DFT results

Calculations on RhYP (P6₃/mmc) with r²SCAN yield a theoretical density of 6.65 g/cm3, a decomposition energy ΔE_d (compound minus competing phases) of 37 meV/atom, an E_coh per atom of 5.69 eV per atom and a N(E_F) of 0.58 per eV per atom. With HSE06, we obtain for Na4P2S6 (C2/m) a theoretical bandgap energy of 3.91 eV. With r²SCAN, we obtain for half-Heusler LiInGe (F-43m) a heat of formation of -0.33 eV per atom. Calculations on SmCrSe3 (Pnma) with r²SCAN yield a theoretical density of 6.76 g/cm3 and a decomposition energy ΔE_d (compound minus competing phases) of 14 meV/atom. With r²SCAN, we obtain for Ga₂HgMg₆ (P6̄2m) a heat of formation of -0.16 eV per atom. With r2SCAN+rVV10, we obtain for NaBa4TlN2 (Amm2) a heat of formation of -0.51 eV per atom. With a calculation of effective masses (r2SCAN on HSE06's structure, without spin-orbit coupling), we obtain for MgRbBO₃ (P2₁3) a magnitude of the exchange splitting of the valence band edge of 0.00 eV. With HSE06, on the structure from r2SCAN, we obtain for β-dizinc pyrophosphate (C2/m) a high-frequency dielectric constant (HSE06) of 2.94.